Computed values

wurtzite CoO(0001) with 5.7 bridging OH per nm² (a model of cobalt's native oxide), reaction O-H* + HfCl4 → O-HfCl3* + HCl at a full inhibitor layer of butanethiol (bound by BuSH + OH* → C4H9S* + H2O; 5.7 per nm²), less one molecule per cell,, 1.40 nm² cell, gas at 10 Pa
functional: transition-state theory on HSE06-D3(BJ)//r2SCAN+rVV10
remark: not checked against measurements; from a constrained structure, not a true saddle; the top may be a constrained point on the way into the layer; with estimated vibrations
Arrhenius parameter Ea for the rate constant from the adsorbed state at 250 °C: 1.29 eV
decadic logarithm of the rate coefficient in s⁻¹ for reaction out of the adsorbed state at 250 °C: 0.0
log10 of the reaction probability per impingement at T = 250 °C: -6.6

bare (110) face of molybdenum, reaction Mo(MeCp)(CO)2(NO) → O* + C8H7MoNO2* (Mo(MeCp)(CO)2(NO) = dicarbonyl(methylcyclopentadienyl)(nitrosyl)molybdenum) at a full inhibitor layer of butanethiol (bound by BuSH → C4H9S* + ½ H2; 5.9 per nm²), supercell area 1.54 nm², p_gas = 10 Pa
functional: transition-state theory on optB88-vdW//r2SCAN+rVV10
remark: not checked against measurements; from a constrained structure, not a true saddle; the top may be a constrained point on the way into the layer; with estimated vibrations
Arrhenius parameter Ea for the rate constant from the adsorbed state at 250 °C: 3.96 eV
decadic logarithm of the rate coefficient in s⁻¹ for reaction out of the adsorbed state at 250 °C: -28.2
log10 of the reaction probability per impingement at T = 250 °C: -41.5

a-SiO2 with a surface OH coverage of 4.1 per nm², reaction O-H* + WCl5 → O-WCl4* + HCl at a full inhibitor layer of acetic acid (bound by AcOH + OH* → C2H3O2* + H2O; 3.4 per nm²), less one molecule per cell,, supercell area 1.45 nm², p_gas = 10 Pa
functional: transition-state theory on HSE06-D3(BJ)//r2SCAN+rVV10
remark: not checked against measurements; an unconfirmed saddle; one patch of a glass that a learned potential made; the slab has a lower form; with estimated vibrations
Arrhenius parameter Ea for the rate constant from the adsorbed state at 400 °C: 1.30 eV
decadic logarithm of the rate coefficient in s⁻¹ for reaction out of the adsorbed state at 400 °C: 3.5
log10 of the reaction probability per impingement at T = 400 °C: -4.9

a-Al2O3 with a surface OH coverage of 7.2 per nm², reaction O-H* + HfI4 → O-HfI3* + HI, supercell area 1.11 nm², p_gas = 10 Pa
functional: transition-state theory on ωB97M-V//r2SCAN+rVV10
remark: r2SCAN+rVV10 missed its lab check on sticking probabilities; a higher saddle may lie on the way; a lower path may exist; includes a surface proton's move; one patch of a glass that a learned potential made; other bonds change too; the slab has a lower form
Arrhenius parameter Ea for the rate constant from the adsorbed state at 250 °C: 1.02 eV
decadic logarithm of the rate coefficient in s⁻¹ for reaction out of the adsorbed state at 250 °C: 2.6

bare TiN(100) surface, reaction Ru(chd)(CO)3 → Ru(chd)(CO)2* + CO* (Ru(chd)(CO)3 = tricarbonyl(1,3-cyclohexadiene)ruthenium) at a full inhibitor layer of acetylacetone (enol) (bound by Hacac → C5H7O2* + ½ H2; 3.4 per nm²), supercell area 1.78 nm², p_gas = 10 Pa
functional: transition-state theory on rev-vdW-DF2//r2SCAN+rVV10
remark: not checked against measurements; from a constrained structure, not a true saddle; its electronic state is in doubt; with estimated vibrations
Arrhenius parameter Ea for the rate constant from the adsorbed state at 250 °C: 3.45 eV
decadic logarithm of the rate coefficient in s⁻¹ for reaction out of the adsorbed state at 250 °C: -21.9

bare (0001) face of ruthenium, reaction Ru(EtCp)2 → C14H17Ru* + H* (by C-H scission; Ru(EtCp)2 = bis(ethylcyclopentadienyl)ruthenium) at a full inhibitor layer of thiophene (bound by thiophene → C4H4S*; 2.5 per nm²), supercell area 1.57 nm², p_gas = 10 Pa
functional: transition-state theory on r2SCAN+rVV10
remark: not checked against measurements; with estimated vibrations
Arrhenius parameter Ea for the rate constant from the adsorbed state at 250 °C: 0.65 eV
log10(A / s⁻¹) for the reaction from the adsorbed state at 250 °C: 12.8
decadic logarithm of the rate coefficient in s⁻¹ for reaction out of the adsorbed state at 250 °C: 6.6
base-10 logarithm of the reverse rate coefficient in s⁻¹ at 250 °C: 12.7
log10 of the reaction probability per impingement at T = 250 °C: -3.0

bare (110) face of tungsten, reaction HfCl4 → HfCl3* + Cl*, supercell area 1.13 nm², p_gas = 10 Pa
functional: transition-state theory on rev-vdW-DF2//r2SCAN+rVV10
remark: this method missed its lab check on sticking probabilities
Arrhenius parameter Ea for the rate constant from the adsorbed state at 250 °C: 0.12 eV
decadic logarithm of the rate coefficient in s⁻¹ for reaction out of the adsorbed state at 250 °C: 11.0
log10 of the one-way (forward) rate per site in s⁻¹ at 250 °C, with no reverse reaction: 4.1

bare (111) face of copper, reaction Hhfac → hfac* + H* (by O-H scission; Hhfac = hexafluoroacetylacetone (enol)), supercell area 0.88 nm², p_gas = 10 Pa
functional: transition-state theory on optB88-vdW//r2SCAN+rVV10
remark: r2SCAN+rVV10 missed its lab check on sticking probabilities
Arrhenius parameter Ea for the rate constant from the adsorbed state at 250 °C: 0.34 eV
decadic logarithm of the rate coefficient in s⁻¹ for reaction out of the adsorbed state at 250 °C: 10.8
base-10 logarithm of the reverse rate coefficient in s⁻¹ at 250 °C: 4.9
log10 of the reaction probability per impingement at T = 250 °C: -5.3